Computed values

* monoclinic InGaZnO$_4$ [P2/m], P$_\text{O}$, Ga and Zn ordered in rows, charge 0, spin 1/2, on the O site with 2 Ga and 2 Zn at a mean 2.03 Å, about Cs symmetry, nucleus: O with 1 Zn at 1.97 Å and 3 In at 2.15 to 2.17 Å, 3.03 Å from the atom with the most spin: r²SCAN on HSE06 geometries (remark: this charge is never the stable one; in a test radical the isotropic part was over 25% off the all-electron value) isotropic ¹⁷O hyperfine constant A$_{iso}$ -30.7 MHz, axial component of the ¹⁷O hyperfine tensor, (A∥ − A$_{iso}$)/2 -7.67 MHz
* dehydrated a-SiO$_2$ surface carrying free OH groups (1.4 per nm²) alongside strained, exposed Si atoms, C atom (in CO; bonded to O, and to O and Si of the surface) of reacted CO (inserted into a surface Si-O bond), coverage 0.69 per nm²: r²SCAN ΔSCF on r²SCAN+rVV10 geometries (remark: not checked against measurements; one small patch, and a learned potential made the glass; the surface is metastable, as it has a lower form; other products may be lower) initial-state contribution to the C 1s core-level shift relative to C bonded to O in gas-phase CO 1.25 eV